Calculated properties

With MACE-MPA-0 (machine-learned potential), we obtain for HfTiV2N4 (space group P2/m) (+3% biaxial strain in the (001) plane) a strain energy Es of 18.29 meV/atom and an average of the two in-plane principal stresses (tension taken as positive) of 9.953 GPa.
Calculations on Al₃PAs₂ (space group Imm2) with DFT (r2SCAN) (remark: without LO-TO splitting) yield a highest-frequency Γ mode without LO–TO splitting of 422 cm^-1.
Calculations on ordered Sn₀.₅Si₀.₅O₂ (space group Cmmm) with DFT (PBE) yield an atomic volume of 10.3 Å³ per atom.
Calculations on TaVSe₅ (space group I4mm) (at a pressure of 8 GPa) with CHGNet 0.3.0 (machine-learned potential) yield an atomic volume of 22.6 Å³ per atom.
With r2SCAN+rVV10, we obtain for Rb2NaAgTi2O6 (space group C2) an electron effective mass of 1.02 m₀.
With PBE+U, we obtain for Rb₂MnSe₂O₆ (space group R-3m) an atomic volume of 17.4 Å³ per atom.
Calculations on B2 ScAl (space group Pm-3m) (+2.4% biaxial strain in the (001) plane) with DFT (r2SCAN) yield a density of states within about 0.2 eV of the Fermi energy of 0.394 states/eV per atom, a Fermi velocity averaged over the Fermi surface of 4.940 10⁵ m/s, a strain energy Es of 4.798 meV/atom and an average of the two in-plane principal stresses (tension taken as positive) of 1.762 GPa.
Calculations on Pt₂Si (space group P6₃/mmc) (at a pressure of 10 GPa) with SCAN yield a density of states within about 0.2 eV of the Fermi energy of 0.397 states/eV per atom.